With ωB97M-V/SMD//B3LYP-D4 with no outer waters, we obtain for [Sn(HSO₄)(H₂O)₄]⁺ dissolved in water (roughly square pyramidal, singlet, ligand bound by 1 sulfuryl O, protonated at sulfuryl O; ligand, in any protonation state: sulfate) a WBO(Sn–O, ligand sulfuryl) of 0.26, a lowest Sn–OH2 Wiberg bond index of 0.17 and a greatest Sn–Ow Wiberg index among the water ligands of 0.33.